DFT results

DFT-r2SCAN run on Cl on O's site in amorphous In-Zn oxide (In:Zn = 2:1), at an O site originally bonded to Zn at 2.07 Å, Zn at 2.10 Å, In at 2.17 Å, In at 2.32 Å (remark: a learned potential made the glass; not checked against measurements; one site in one model) finished: ΔE for filling V_O with ½Cl2 (q = +2 → +1, E_F = E_CBM, negative if favorable) = -1.82 eV
DFT-r2SCAN run on nitrogen substituting for oxygen in amorphous indium gallium oxide with In:Ga = 2:1, mean of the values at the individual sites (remark: a learned potential made the glass; not checked against measurements, and a related check on crystals missed; the sites that gave a value needn't be typical) finished: ΔE for filling V_O with ½N2 (q = 0 → -1, E_F = E_CBM, negative if favorable) = 0.57 eV, ΔE for filling V_O with ½N2 (q = +2 → -1, E_F = E_CBM, negative if favorable) = 1.42 eV
DFT-HSE06 run on Cl on O's site in amorphous Ga-Zn oxide (Ga:Zn = 1:5), at an O site originally bonded to Ga at 1.84 Å, Zn at 1.96 Å, Zn at 2.06 Å, Zn at 2.15 Å (remark: a learned potential made the glass; not checked against measurements; one site in one model) finished: ΔE for filling V_O with ½Cl2 (q = 0 → +1, E_F = E_CBM, negative if favorable) = -1.49 eV, ΔE for filling V_O with ½Cl2 (q = +2 → +1, E_F = E_CBM, negative if favorable) = -3.18 eV
HISS run on N_O in low-density a-InGaZnO4 (5.53 g/cm³), O site, original bond lengths Ga–O 1.86 Å, Zn–O 1.94 Å, In–O 2.32 and 2.40 Å (remark: a learned potential made the glass; not checked against measurements, and a related check on crystals missed; one site in one model) finished: ΔE for filling V_O with ½N2 (q = 0 → -1, E_F = E_CBM, negative if favorable) = -0.34 eV, ΔE for filling V_O with ½N2 (q = +2 → -1, E_F = E_CBM, negative if favorable) = -1.01 eV
HSE06 (relaxed in HSE06) run on one N atom replacing one O atom in amorphous In-Ga-Zn oxide (In:Ga:Zn atomic ratio 2:1:2), O site with Ga–O = 1.80 Å, Zn–O = 1.96 Å and In–O = 2.10 Å before defect formation (remark: a learned potential made the glass; not checked against measurements, and a related check on crystals missed; one site in one model) finished: ΔE for filling V_O with ½N2 (q = 0 → -1, E_F = E_CBM, negative if favorable) = 0.86 eV, ΔE for filling V_O with ½N2 (q = +2 → -1, E_F = E_CBM, negative if favorable) = 0.31 eV
DFT-r2SCAN run on nitrogen substituting for oxygen in amorphous indium gallium oxide with In:Ga = 3:1, mean of the values at the individual sites (remark: a learned potential made the glass; not checked against measurements, and a related check on crystals missed; the sites that gave a value needn't be typical) finished: ΔE for filling V_O with ½N2 (q = 0 → -1, E_F = E_CBM, negative if favorable) = 0.50 eV
DFT-r2SCAN run on N on O's site in amorphous In-Ga oxide (In:Ga = 1:2), at an O site originally bonded to Ga at 1.89 Å, Ga at 2.10 Å, In at 2.21 Å, In at 2.24 Å (remark: a learned potential made the glass; not checked against measurements, and a related check on crystals missed; one site in one model) finished: ΔE for filling V_O with ½N2 (q = 0 → -1, E_F = E_CBM, negative if favorable) = -0.20 eV, ΔE for filling V_O with ½N2 (q = +2 → -1, E_F = E_CBM, negative if favorable) = 0.64 eV
HSE06 (relaxed in HSE06) run on nitrogen substituting for oxygen in amorphous gallium zinc oxide with Ga:Zn = 1:1, O site originally coordinated by two Ga at 1.84 and 1.89 Å and one Zn at 1.91 Å (remark: a learned potential made the glass; not checked against measurements, and a related check on crystals missed; one site in one model) finished: ΔE for filling V_O with ½N2 (q = 0 → -1, E_F = E_CBM, negative if favorable) = -0.56 eV, ΔE for filling V_O with ½N2 (q = +2 → -1, E_F = E_CBM, negative if favorable) = -2.04 eV
DD-PBE0 run on N on O's site in amorphous In-Ga-Zn oxide (In:Ga:Zn = 3:1:1), at an O site originally bonded to In at 2.03 Å, In at 2.06 Å, In at 2.09 Å (remark: a learned potential made the glass; not checked against measurements, and a related check on crystals missed; one site in one model) finished: ΔE for filling V_O with ½N2 (q = 0 → -1, E_F = E_CBM, negative if favorable) = 1.19 eV, ΔE for filling V_O with ½N2 (q = +2 → -1, E_F = E_CBM, negative if favorable) = 0.75 eV
DD-PBE0 run on one N atom replacing one O atom in amorphous In-Ga-Zn oxide (In:Ga:Zn atomic ratio 10:1:1), O site originally coordinated by Ga (1.84 Å) and two In (2.04 and 2.14 Å) (remark: a learned potential made the glass; not checked against measurements, and a related check on crystals missed; one site in one model) finished: ΔE for filling V_O with ½N2 (q = 0 → -1, E_F = E_CBM, negative if favorable) = 0.70 eV, ΔE for filling V_O with ½N2 (q = +2 → -1, E_F = E_CBM, negative if favorable) = 0.21 eV
HSE06 (relaxed in HSE06) run on F on O's site in amorphous In-Ga-Zn oxide (In:Ga:Zn = 1:1:4), at an O site originally bonded to Zn at 1.91 Å, Zn at 1.95 Å, Zn at 1.96 Å, In at 2.18 Å (remark: a learned potential made the glass; not checked against measurements; one site in one model) finished: ΔE for filling V_O with ½F2 (q = 0 → +1, E_F = E_CBM, negative if favorable) = -4.42 eV, ΔE for filling V_O with ½F2 (q = +2 → +1, E_F = E_CBM, negative if favorable) = -4.77 eV
DFT-r2SCAN run on one F atom replacing one O atom in amorphous In-Ga-Zn oxide (In:Ga:Zn atomic ratio 4:1:1), O site originally coordinated by Ga (1.82 Å) and two In (2.11 and 2.17 Å) (remark: a learned potential made the glass; not checked against measurements; one site in one model) finished: ΔE for filling V_O with ½F2 (q = 0 → +1, E_F = E_CBM, negative if favorable) = -5.24 eV, ΔE for filling V_O with ½F2 (q = +2 → +1, E_F = E_CBM, negative if favorable) = -3.96 eV
DFT-r2SCAN run on one Cl atom replacing one O atom in amorphous In-Ga-Zn oxide (In:Ga:Zn atomic ratio 2:1:1), at an O site with original In–O bond lengths of 2.02, 2.06 and 2.12 Å (remark: a learned potential made the glass; not checked against measurements; one site in one model) finished: ΔE for filling V_O with ½Cl2 (q = 0 → +1, E_F = E_CBM, negative if favorable) = -1.05 eV, ΔE for filling V_O with ½Cl2 (q = +2 → +1, E_F = E_CBM, negative if favorable) = -1.24 eV
DFT-r2SCAN run on one N atom replacing one O atom in amorphous In-Ga-Zn oxide (In:Ga:Zn atomic ratio 1:4:1), O site originally coordinated by two Ga at 1.81 and 1.87 Å and one Zn at 1.94 Å (remark: a learned potential made the glass; not checked against measurements, and a related check on crystals missed; one site in one model) finished: ΔE for filling V_O with ½N2 (q = 0 → -1, E_F = E_CBM, negative if favorable) = 0.05 eV, ΔE for filling V_O with ½N2 (q = +2 → -1, E_F = E_CBM, negative if favorable) = -0.21 eV
DFT-HSE06 run on one Cl atom replacing one O atom in amorphous In-Ga-Zn oxide (In:Ga:Zn atomic ratio 4:2:3), mean of the values at the individual sites (remark: a learned potential made the glass; not checked against measurements) finished: ΔE for filling V_O with ½Cl2 (q = 0 → +1, E_F = E_CBM, negative if favorable) = -1.53 eV, ΔE for filling V_O with ½Cl2 (q = +2 → +1, E_F = E_CBM, negative if favorable) = -1.28 eV
HSE06 (relaxed in HSE06) run on one Cl atom replacing one O atom in amorphous In-Ga-Zn oxide (In:Ga:Zn atomic ratio 1:3:6), O site originally coordinated by two Ga at 1.82 and 1.83 Å and one Zn at 1.98 Å (remark: a learned potential made the glass; not checked against measurements; one site in one model) finished: ΔE for filling V_O with ½Cl2 (q = 0 → +1, E_F = E_CBM, negative if favorable) = -0.52 eV, ΔE for filling V_O with ½Cl2 (q = +2 → +1, E_F = E_CBM, negative if favorable) = -1.95 eV
HISS run on nitrogen substituting for oxygen in amorphous gallium zinc oxide with Ga:Zn = 5:1, at an O site with original Ga–O bond lengths of 1.83, 1.86 and 1.93 Å (remark: a learned potential made the glass; not checked against measurements, and a related check on crystals missed; one site in one model; includes a lasting rearrangement of the glass) finished: ΔE for filling V_O with ½N2 (q = 0 → -1, E_F = E_CBM, negative if favorable) = -1.79 eV, ΔE for filling V_O with ½N2 (q = +2 → -1, E_F = E_CBM, negative if favorable) = -4.67 eV
DFT-r2SCAN run on N on O's site in amorphous In-Ga-Zn oxide (In:Ga:Zn = 2:3:1), at an O site originally bonded to Ga at 1.83 Å, Ga at 1.87 Å, In at 2.16 Å (remark: a learned potential made the glass; not checked against measurements, and a related check on crystals missed; one site in one model) finished: ΔE for filling V_O with ½N2 (q = 0 → -1, E_F = E_CBM, negative if favorable) = -0.16 eV, ΔE for filling V_O with ½N2 (q = +2 → -1, E_F = E_CBM, negative if favorable) = 0.11 eV
DFT-r2SCAN run on fluorine substituting for oxygen in amorphous indium gallium oxide with In:Ga = 1:5, O site originally coordinated by two Ga at 1.87 and 1.89 Å and one In at 2.13 Å (remark: a learned potential made the glass; not checked against measurements; one site in one model) finished: ΔE for filling V_O with ½F2 (q = 0 → +1, E_F = E_CBM, negative if favorable) = -4.76 eV
HISS run on one N atom replacing one O atom in amorphous In-Ga-Zn oxide (In:Ga:Zn atomic ratio 5:1:6), O site originally coordinated by two Zn at 1.90 and 1.93 Å and one In at 2.09 Å (remark: a learned potential made the glass; not checked against measurements, and a related check on crystals missed; one site in one model) finished: ΔE for filling V_O with ½N2 (q = 0 → -1, E_F = E_CBM, negative if favorable) = 0.38 eV, ΔE for filling V_O with ½N2 (q = +2 → -1, E_F = E_CBM, negative if favorable) = 0.10 eV
HSE06 (relaxed in HSE06) run on N on O's site in amorphous In-Ga-Zn oxide (In:Ga:Zn = 1:1:2), at an O site originally bonded to Ga at 1.92 Å, Zn at 1.94 Å, Zn at 2.03 Å, In at 2.20 Å (remark: a learned potential made the glass; not checked against measurements, and a related check on crystals missed; one site in one model) finished: ΔE for filling V_O with ½N2 (q = 0 → -1, E_F = E_CBM, negative if favorable) = 0.00 eV, ΔE for filling V_O with ½N2 (q = +2 → -1, E_F = E_CBM, negative if favorable) = -0.04 eV
HISS run on one F atom replacing one O atom in amorphous In-Ga-Zn oxide (In:Ga:Zn atomic ratio 1:2:1), O site originally coordinated by two Zn at 1.87 and 1.91 Å and one In at 1.99 Å (remark: a learned potential made the glass; not checked against measurements; one site in one model) finished: ΔE for filling V_O with ½F2 (q = 0 → +1, E_F = E_CBM, negative if favorable) = -3.53 eV, ΔE for filling V_O with ½F2 (q = +2 → +1, E_F = E_CBM, negative if favorable) = -5.30 eV
HISS run on one N atom replacing one O atom in amorphous In-Ga-Zn oxide (In:Ga:Zn atomic ratio 3:2:1), at an O site originally bonded to Ga at 1.88 Å, Zn at 2.15 Å, In at 2.17 Å, Ga at 2.25 Å (remark: a learned potential made the glass; not checked against measurements, and a related check on crystals missed; one site in one model) finished: ΔE for filling V_O with ½N2 (q = 0 → -1, E_F = E_CBM, negative if favorable) = -0.23 eV, ΔE for filling V_O with ½N2 (q = +2 → -1, E_F = E_CBM, negative if favorable) = -1.19 eV
DFT-HSE06 run on nitrogen substituting for oxygen in amorphous indium gallium oxide with In:Ga = 1:1, O site, first shell in the undefected cell: 2 Ga at 1.98, 2.04 Å + 2 In at 2.16, 2.54 Å (remark: a learned potential made the glass; not checked against measurements, and a related check on crystals missed; one site in one model) finished: ΔE for filling V_O with ½N2 (q = 0 → -1, E_F = E_CBM, negative if favorable) = -0.52 eV, ΔE for filling V_O with ½N2 (q = +2 → -1, E_F = E_CBM, negative if favorable) = -0.70 eV
DFT-HSE06 run on N on O's site in amorphous In-Zn oxide (In:Zn = 1:3), at an O site originally bonded to Zn at 1.93 Å, Zn at 1.96 Å, In at 2.17 Å, Zn at 2.19 Å (remark: a learned potential made the glass; not checked against measurements, and a related check on crystals missed; one site in one model) finished: ΔE for filling V_O with ½N2 (q = 0 → -1, E_F = E_CBM, negative if favorable) = 0.18 eV, ΔE for filling V_O with ½N2 (q = +2 → -1, E_F = E_CBM, negative if favorable) = 0.89 eV
HISS run on fluorine substituting for oxygen in amorphous indium zinc oxide with In:Zn = 1:5, on a fourfold-coordinated O site with Zn neighbors at 1.93, 1.99, 2.04 and 2.07 Å in the defect-free host (remark: a learned potential made the glass; not checked against measurements; one site in one model) finished: ΔE for filling V_O with ½F2 (q = 0 → +1, E_F = E_CBM, negative if favorable) = -5.04 eV, ΔE for filling V_O with ½F2 (q = +2 → +1, E_F = E_CBM, negative if favorable) = -4.63 eV
DFT-r2SCAN run on nitrogen substituting for oxygen in amorphous In2O3, at an O site with original In–O bond lengths of 2.09, 2.14 and 2.17 Å (remark: a learned potential made the glass; not checked against measurements, and a related check on crystals missed; one site in one model) finished: ΔE for filling V_O with ½N2 (q = +2 → -1, E_F = E_CBM, negative if favorable) = 3.31 eV
DFT-HSE06 run on N on O's site in amorphous In-Ga-Zn oxide (In:Ga:Zn = 3:1:2), at an O site originally bonded to In at 2.08 Å, In at 2.16 Å, In at 2.20 Å, In at 2.28 Å (remark: a learned potential made the glass; not checked against measurements, and a related check on crystals missed; one site in one model) finished: ΔE for filling V_O with ½N2 (q = 0 → -1, E_F = E_CBM, negative if favorable) = 0.36 eV, ΔE for filling V_O with ½N2 (q = +2 → -1, E_F = E_CBM, negative if favorable) = -0.32 eV